## Ru10Nb3Y3B4 in #38
r²SCAN results
Y 4d orbital occupancy per atom: 2.1
yttrium 4d band centre (filled states only, Fermi level at zero): -2.44 eV
Nb 4d orbital occupancy per atom: 3.9
niobium 4d band centre (filled states only, Fermi level at zero): -2.74 eV
Ru 4d orbital occupancy per atom: 7.3
ruthenium 4d band centre (filled states only, Fermi level at zero): -2.48 eV

## ThSnI6 in P-31c
r2SCAN+rVV10 shifted to the HSE06 gap results
n_⊥c (λ = 589 nm): 2.67
real part of the refractive index for E ∥ c at 589 nm: 2.72

## MoNaKO2F4 in #129
HSE06 results
computed lowest direct bandgap: 3.35 eV
computed band-gap energy (incl. SOC): 3.35 eV

## VCsHP3O10 in #15
r2SCAN+U results
atomic volume: 14.1 Å³ per atom

## Li2AgSb in F-43m
r²SCAN results
stiffness matrix element C11: 59.5 GPa
stiffness matrix element C12: 45.8 GPa
stiffness matrix element C44: 52.1 GPa

## Al4PtPdSr2 in #38
r²SCAN results
Sr 4d contribution to N(E_F) in states per eV per Sr atom: 0.49
Pd 4d contribution to N(E_F) in states per eV per Pd atom: 0.14
Pt 5d contribution to N(E_F) in states per eV per Pt atom: 0.18
Al 3p contribution to N(E_F) in states per eV per Al atom: 0.44

## VPaO4F in #12
r²SCAN results
hull distance: 62 meV atom⁻¹
cohesive energy: 6.64 eV per atom
mass per unit volume: 5.68 g/cm³
formation energy E_f calculated with spin–orbit coupling (SOC): -3.326 eV per atom

## Ni2BiBP2O10 in #11
r2SCAN+U results
θ_CW: -8.4 K

## AlCuGeSe4 in #82
r²SCAN results
effective mass of holes in the a–b plane: 0.83 m₀
hole effective mass along [001]: 1.2 m₀

## MoEu2CaO6 in #14
HSE06 results
computed lowest direct bandgap: 0.24 eV

## VCsOCl4 in #5
r2SCAN + spin-orbit coupling results
valence-band spin splitting: 1 meV
conduction band spin-splitting energy: 0.00 meV

## CeTl2S2Br2 in #139
r2SCAN+rVV10 results
conduction-band density-of-states effective mass: 35 m₀
effective density of states in the conduction band at 300 K: 5.1e+21 per cm³
ΔE to next CB: 0.04 eV
hole effective mass m_h*: 0.64 m₀
hole density-of-states effective mass: 1.7 m₀
effective density of states at the valence band edge at 300 K: 5.4e+19 per cm³

## Pt3Ge in Cmcm
r²SCAN results
unscreened plasma frequency: 3.74 eV
Fermi velocity v_F (rms): 4.37 ×10⁵ m/s
ρ_0 × λ: 17.3 ×10⁻¹⁶ Ω m²
minimum plasma frequency: 3.21 eV
largest intraband plasma frequency: 4.49 eV
resistivity scaling figure of merit ρλ for the best axis: 12.9 ×10⁻¹⁶ Ω m²

## VOI in Pmmn
HSE06 results
computed band-gap energy: 1.70 eV

## TiFe4P2 in P42/mnm
r²SCAN results
computed band-gap energy: 0.00 eV

## PtMg3N in #221
r²SCAN results
E_f: -0.73 eV per atom